Computed values

CHGNet 0.3.0+D3(BJ) (machine-learned potential) run on rhombohedral MoS2, two-dimensional structure, 3 layers thick finished: cleavage energy = 0.47 J/m2